Computed values

rev-vdW-DF2 predicts that CH2NH2/W(110) has a shortest bond from adsorbate C to surface W of 2.27 Å, a shortest bond from adsorbate N to surface W of 2.23 Å, a longest C-H bond length within the adsorbate of 1.13 Å, a C-N bond length within the adsorbate of 1.50 Å and a N-H bond length within the adsorbate of 1.03 Å.